Simulation summary

formula, symmetry, method, strength of the strongest infrared line [km/mol per formula unit], strength per volume of all the infrared lines [km/mol per Å³], share of the strongest infrared line in the strength of all [%], "highest vibration at Γ, without the longitudinal shift [cm⁻¹]"
FeGaO3, R-3, r²SCAN+U+rVV10, 1533, 89.33, 35, 690
La3GdW6O24, P1, r2SCAN, 3711, 57.43, 13, 961